r2SCAN meta-GGA predicts that an Au_Co center (13-fold site) in ScTi2Co3 (P4/mmm) (sublattice concentration 1/12) has a cell length a of 3.053 Å, a c-axis lattice parameter of 9.298 Å, a doped-site bond distance d_avg, averaged over the 13 nearest neighbours of 2.860 Å and a relative change in volume per atom of 2.774 %. r2SCAN meta-GGA predicts that an In_Cd center (site 3 of 3) in ordered CdSe0.6Te0.4 (I-4m2) (sublattice concentration 1/15) has a cell length a of 4.486 Å, a c-axis lattice parameter of 31.45 Å, a doped-site bond distance d_avg, averaged over the 4 nearest neighbours of 2.816 Å and a relative change in volume per atom of 1.093 %. r2SCAN meta-GGA predicts that a Pb_Ag center in Ag2SiTe3 (Cm) (sublattice concentration 1/12) has a cell length a of 7.719 Å, a cell parameter along the b axis of 13.11 Å, a c-axis lattice parameter of 7.355 Å, a doped-site bond distance d_avg, averaged over the 4 nearest neighbours of 3.160 Å and a relative change in volume per atom of 1.545 %. r2SCAN meta-GGA gives an Au_Ti center in δ′-dititanium nitride (I41/amd) (sublattice concentration 1/20) a cell length a of 4.151 Å, a c-axis lattice parameter of 8.894 Å, a doped-site bond distance d_avg, averaged over the 3 nearest neighbours of 2.450 Å and a relative change in volume per atom of 1.534 %. r2SCAN meta-GGA gives Pb substituting for Al in AgAlO2 (Pna21) (1 in 8) a cell length a of 5.522 Å, a cell parameter along the b axis of 7.019 Å, a c-axis lattice parameter of 5.489 Å, a doped-site bond distance d_avg, averaged over the 4 nearest neighbours of 2.149 Å and a relative change in volume per atom of 4.406 %. r2SCAN meta-GGA predicts that a Ta_Nb center in NbPt6In (P4/mmm) (sublattice concentration 1/4) has a cell length a of 3.997 Å, a c-axis lattice parameter of 7.976 Å, a doped-site bond distance d_avg, averaged over the 12 nearest neighbours of 2.781 Å and a relative change in volume per atom of -0.021 %. r2SCAN+D3(BJ) predicts that Ti3Te2 (I4/mmm) has a cell length a of 3.502 Å and a c-axis lattice parameter of 17.58 Å. r2SCAN meta-GGA gives ordered Ga0.5Al0.5As0.875Sb0.125 (Cm) a cell length a of 26.55 Å, a cell parameter along the b axis of 4.055 Å and a c-axis lattice parameter of 7.023 Å.